When CH* decomposition to C* and H* over oxygen-covered Ir(111) (9.7 O adatoms per nm²) (1.03 nm² surface supercell) is calculated with RPBE//rev-vdW-DF2 (remark: the barrier may be too high, as the path starts above the reactants' lowest state; the layer rearranges into a higher form than its reference, and a lower one may exist; the search may have missed a lower arrangement of the layer), the ΔΔE_TS (covered − clean, each vs. gas phase) is 1.71 eV.
We ran rev-vdW-DF2 on NH3* → NH2* + H* on Ru(0001) at a MeCp precoverage of 1.9 nm⁻² (1.59 nm² surface supercell) (remark: this method missed its lab check on clean surfaces' barriers; the clean surface's cell may differ in width) and found that its ΔΔE_TS (covered − clean, each vs. gas phase) is 0.18 eV.
When (CH3)2NNH2(ads) → CH3N(CH2)NH2(ads) + H(ads) on Mo(110) at a F precoverage of 10.7 nm⁻² (1.12 nm² surface supercell) is calculated with r2SCAN+rVV10//rev-vdW-DF2 (remark: the same calculation in rev-vdW-DF2 missed its lab check on clean surfaces' barriers; the layer has a lower arrangement that the search missed; the barrier may be too high, as the path starts above the reactants' lowest state; the layer rearranges into a higher form than its reference, and a lower one may exist), the ΔΔE_TS (covered − clean, each vs. gas phase) is 0.11 eV.
We ran rev-vdW-DF2 on TaBr5(ads) → TaBr4(ads) + Br(ads) on TaSi2(10-12) (Si termination, Si precoverage 11.8 nm⁻²) (1.53 nm² surface supercell) (remark: this method missed its lab check on clean surfaces' barriers; the clean surface was searched harder than the layer) and found that its ΔΔE_TS (covered − clean, each vs. gas phase) is 0.56 eV.
When the SiCl4* → SiCl3* + Cl* step on a CoSi(100) slab with Co/Si termination and 2.6 acac per nm² already adsorbed (1.56 nm² cell, acac: acetylacetonate) is calculated with optB88-vdW//rev-vdW-DF2 (remark: the same calculation in rev-vdW-DF2 missed its lab check on clean surfaces' barriers; it binds differently on the clean surface; the clean surface's cell may differ in width), the ΔΔE_TS (covered − clean, each vs. gas phase) is 0.93 eV.
We ran optB88-vdW//rev-vdW-DF2 on the reaction Si2Cl6* → 2 SiCl3* on Si-terminated PtSi(011) (axes b < a < c) precovered with 17.7 Pt per nm² (1.58 nm² cell) (remark: the same calculation in rev-vdW-DF2 missed its lab check on clean surfaces' barriers; a lower path, on which other bonds change too, may exist; only an estimate, as no saddle converged; it binds differently on the clean surface; the clean surface's value is doubtful) and found that its ΔΔE_TS (covered − clean, each vs. gas phase) is -0.21 eV.
When the reaction Rh(acac)3* → Rh(acac)2* + acac* on Rh(111) predosed with 5.7 CO per nm² (1.57 nm² cell, acac: acetylacetonate) is calculated with optB88-vdW//rev-vdW-DF2 (remark: the same calculation in rev-vdW-DF2 missed its lab check on clean surfaces' barriers; the saddle has no imaginary mode on a rigid slab; DFT didn't follow the whole path; the clean surface's value is doubtful), the ΔΔE_TS (covered − clean, each vs. gas phase) is 0.42 eV.
When the reaction SiH3N(CH3)2* → N(CH3)2* + SiH3* on Si-terminated C54-TiSi2(111) precovered with 13.2 F per nm² (1.36 nm² cell) is calculated with rev-vdW-DF2 (remark: this method missed its lab check on clean surfaces' barriers; the layer has a lower arrangement that the search missed; the barrier may be too high, as the path starts above the reactants' lowest state; the surface itself rearranges; counts from the reactant's rearranged layer; the top may be too high, as its layer is in a higher form than the reactant's; the search may have missed a lower arrangement of the layer; may include a further rebuilding of the surface; the layer is metastable; the clean surface's value is doubtful; it binds differently on the clean surface), the ΔΔE_TS (covered − clean, each vs. gas phase) is 0.77 eV.
We ran r2SCAN+rVV10//rev-vdW-DF2 on the reaction Ni(iPr-amd)2* → Ni(iPr-amd)* + iPr-amd* on Ni/Si-terminated NiSi(111) precovered with 2.6 H per nm² (1.54 nm² cell, iPr-amd: N,N'-diisopropylacetamidinate) (remark: the same calculation in rev-vdW-DF2 missed its lab check on clean surfaces' barriers; the layer rearranges into a higher form than its reference, and a lower one may exist; the clean surface was searched harder than the layer; it binds differently on the clean surface; the clean surface's value is doubtful) and found that its ΔΔE_TS (covered − clean, each vs. gas phase) is -0.71 eV.
We ran RPBE//rev-vdW-DF2 on the reaction Al(CH3)2Cl* → Al(CH3)Cl* + CH3* on Al-terminated Al3Ta(110) precovered with 8.6 CH3O per nm² (1.4 nm² cell) (remark: the layer has a lower arrangement that the search missed; the surface itself rearranges; the layer rearranges into a higher form than its reference, and a lower one may exist; the clean surface was searched harder than the layer; it binds differently on the clean surface; the clean surface's value is doubtful) and found that its ΔΔE_TS (covered − clean, each vs. gas phase) is 2.97 eV.